Formula & System & Functional & Remark & Result \\
\hline
V_O+2H near the interface of a-SiO2 on a-InGaZnO4 (model 2) & 5.7 Å into the amorphous SiO2 from interface 2 & HISS & one site in one model; the passivant doesn't stay bonded at the defect; includes a wider rearrangement of the stack; an unsure charge correction; the same calculation in HSE06 missed its lab check & transition level above valence band of amorphous InGaZnO4 (+4/0) 2.68 eV \\
nitrogen on the oxygen site near the interface of a-Al2O3 on a-InGaZnO4 & 2.5 Å into the amorphous InGaZnO4 from interface 1 & HISS & one site in one model; includes a wider rearrangement of the stack; its depth differs with its charge; the same calculation in HSE06 missed its lab check & transition level above valence band of amorphous InGaZnO4 (+3/+1) 2.34 eV \\